Computed values

amorphous indium-gallium oxide (1:2 In:Ga), O atom (bonded to 2 In and 1 Ga; 3.46 Å from the defect) at an O vacancy holding one H (charge -1; as H on metal; the missing O was bonded to 1 In and 2 Ga; nearest metals Ga at 1.7 Å, Ga at 1.9 Å, In at 2.2 Å, In at 3.2 Å and Ga at 3.5 Å) / r2SCAN meta-GGA (remark: such values missed their lab check; a learned potential made the glass; the structure isn't a minimum in HSE06; metals trap two of the electrons, and in HSE06 such forms are almost never as stable as charge +1) / quadrupole coupling C_Q of ¹⁷O: 5.20 MHz / field-gradient asymmetry η: 0.61
amorphous indium-zinc oxide (1:3 In:Zn), O atom (bonded to 2 In and 2 Zn; 3.60 Å from the defect) at an O vacancy with one H 2.1 Å away (charge -1; as H on metal; the missing O was bonded to 2 In and 2 Zn; the metals nearest to the vacant site are Zn at 1.7 Å, In at 2.0 Å, Zn at 2.3 Å, In at 2.6 Å and Zn at 2.6 Å) / HSE06 on r2SCAN geometries (remark: such values missed their lab check; a learned potential made the glass; it may ionize in a larger cell; metals trap two of the electrons, and in HSE06 such forms are almost never as stable as charge +1; the sign means little, as η is near 1) / quadrupole coupling C_Q of ¹⁷O: -2.47 MHz
am-In2O3, O atom (bonded to 4 In at 2.11 to 2.64 Å), quenched, defect-free, sample ID 5 / HSE06 on r2SCAN geometries (remark: such values missed their lab check; a learned potential made the glass) / quadrupole coupling C_Q of ¹⁷O: 2.17 MHz
amorphous gallium-zinc oxide (5:1 Ga:Zn), O atom (bonded to 4 Ga at 1.87 to 2.20 Å), quenched, defect-free, sample ID 4 / r2SCAN meta-GGA (remark: such values missed their lab check; a learned potential made the glass; the sign means little, as η is near 1) / quadrupole coupling C_Q of ¹⁷O: -3.05 MHz / field-gradient asymmetry η: 0.99
amorphous indium-gallium oxide (1:1 In:Ga), O atom (bonded to 2 In and 1 Ga; 3.89 Å from the defect) at two interstitial H from a split H2 (charge 0; as one H on metal and a hydroxyl; the metals nearest to either H are In at 1.8 Å, Ga at 2.3 Å, In at 2.7 Å, In at 2.7 Å and In at 2.8 Å) / r2SCAN meta-GGA (remark: such values missed their lab check; a learned potential made the glass) / quadrupole coupling C_Q of ¹⁷O: 4.47 MHz / field-gradient asymmetry η: 0.75
amorphous In-Zn oxide (In:Zn = 2:1), O atom (bonded to 4 In; 2.59 Å from the defect) at an O vacancy holding two H (charge +2; as one H on metal and a hydroxyl; the missing O was bonded to 3 In and 1 Zn; nearest metals In at 2.1 Å, In at 2.1 Å, In at 2.6 Å, Zn at 2.9 Å and In at 3.2 Å) / LAK on r2SCAN geometries (remark: such values missed their lab check; a learned potential made the glass) / quadrupole coupling C_Q of ¹⁷O: -1.84 MHz
reduced-density amorphous InGaZnO4 (ρ = 4.75 g cm⁻³), O atom (bonded to 2 In and 1 Ga; 3.99 Å from the defect) at interstitial H (charge +1; as a hydroxyl; nearest metals Ga at 2.4 Å, Zn at 2.6 Å, In at 2.7 Å, Ga at 3.2 Å and Zn at 3.3 Å) / LAK on r2SCAN geometries (remark: such values missed their lab check; a learned potential made the glass; includes a lasting rearrangement of the glass) / quadrupole coupling C_Q of ¹⁷O: 6.00 MHz
a-InGaZnO (In:Ga:Zn = 1:3:2), O atom (bonded to 1 In, 1 Ga and 1 Zn; 3.33 Å from the defect) at an O vacancy (charge 0; the missing O was bonded to 1 In and 2 Ga; nearest metals Ga at 1.8 Å, In at 1.8 Å, Ga at 2.8 Å, Ga at 3.3 Å and Zn at 3.3 Å) / HSE06 on r2SCAN geometries (remark: such values missed their lab check; a learned potential made the glass) / quadrupole coupling C_Q of ¹⁷O: 5.49 MHz
amorphous gallium-zinc oxide (1:1 Ga:Zn), O atom (bonded to 2 Ga and 1 Zn; 3.90 Å from the defect) at interstitial H (charge -1; as H on metal; nearest metals Zn at 1.7 Å, Zn at 1.7 Å, Zn at 2.8 Å, Zn at 3.1 Å and Ga at 3.2 Å) / LAK on r2SCAN geometries (remark: such values missed their lab check; a learned potential made the glass; usually not the lowest form at this charge) / quadrupole coupling C_Q of ¹⁷O: 3.67 MHz
amorphous indium-gallium oxide (3:1 In:Ga), O atom (bonded to 3 In at 2.02 to 2.26 Å), quenched, defect-free, sample ID 6 / r2SCAN meta-GGA (remark: such values missed their lab check; a learned potential made the glass) / quadrupole coupling C_Q of ¹⁷O: 5.33 MHz / field-gradient asymmetry η: 0.49
amorphous In-Ga-Zn oxide (In:Ga:Zn = 2:1:3), O atom (bonded to 1 In and 2 Zn; 3.13 Å from the defect) at interstitial H (charge +1; as a hydroxyl; nearest metals In at 2.5 Å, Zn at 2.6 Å, In at 2.6 Å, Zn at 2.7 Å and Zn at 2.8 Å) / LAK on r2SCAN geometries (remark: such values missed their lab check; a learned potential made the glass) / quadrupole coupling C_Q of ¹⁷O: 3.68 MHz
amorphous In-Ga-Zn oxide (In:Ga:Zn = 2:3:1), O atom (bonded to 1 In, 1 Ga and 1 Zn; 3.86 Å from the defect) at interstitial H (charge -1; as H on metal; nearest metals Zn at 1.6 Å, Ga at 1.7 Å, Ga at 3.2 Å, Ga at 3.5 Å and Zn at 3.6 Å) / LAK on r2SCAN geometries (remark: such values missed their lab check; a learned potential made the glass; usually not the lowest form at this charge) / quadrupole coupling C_Q of ¹⁷O: 4.77 MHz
a-InGaZnO (In:Ga:Zn = 3:2:1), O atom (neighbours In at 2.09 Å (which has 6 O), In at 2.20 Å (6 O), In at 2.23 Å (6 O), In at 2.53 Å (5 O); 2.5 Å from the defect) at an O vacancy holding two H (charge 0; as two H on metals; the missing O was bonded to 2 In and 1 Ga; nearest metals Ga at 2.0 Å, In at 2.0 Å, In at 2.2 Å, Ga at 3.2 Å and Ga at 3.4 Å) / r2SCAN meta-GGA (remark: such values missed their lab check; a learned potential made the glass) / quadrupole coupling C_Q of ¹⁷O: 3.55 MHz / field-gradient asymmetry η: 0.16
amorphous indium-zinc oxide (1:2 In:Zn), O atom (bonded to 1 In and 3 Zn; 3.18 Å from the defect) (the lower in coupling of 2 such) at an O vacancy holding one H (charge -1; as H on metal; the missing O was bonded to 3 In and 2 Zn; nearest metals In at 1.8 Å, Zn at 2.1 Å, In at 2.3 Å, In at 2.8 Å and Zn at 2.9 Å) / HSE06 on r2SCAN geometries (remark: such values missed their lab check; a learned potential made the glass; it may ionize in a larger cell; metals trap two of the electrons, and in HSE06 such forms are almost never as stable as charge +1) / quadrupole coupling C_Q of ¹⁷O: -2.04 MHz
a-InGaZnO (In:Ga:Zn = 1:3:6), O atom (bonded to 2 Ga and 1 Zn; 3.45 Å from the defect) at an O vacancy (charge 0; the missing O was bonded to 4 Zn; nearest metals Zn at 1.6 Å, Zn at 1.8 Å, Zn at 1.8 Å, Zn at 2.9 Å and Zn at 3.1 Å) / r2SCAN meta-GGA (remark: such values missed their lab check; a learned potential made the glass) / quadrupole coupling C_Q of ¹⁷O: 5.42 MHz / field-gradient asymmetry η: 0.30
amorphous indium-zinc oxide (1:1 In:Zn), O atom (bonded to 4 In; 2.73 Å from the defect) at an O vacancy holding two H (charge 0; as two H on metals; the missing O was bonded to 2 In and 2 Zn; nearest metals Zn at 2.0 Å, In at 2.1 Å, Zn at 2.5 Å, In at 2.7 Å and In at 3.4 Å) / r2SCAN meta-GGA (remark: such values missed their lab check; a learned potential made the glass; the structure isn't a minimum in HSE06) / quadrupole coupling C_Q of ¹⁷O: -2.44 MHz / field-gradient asymmetry η: 0.77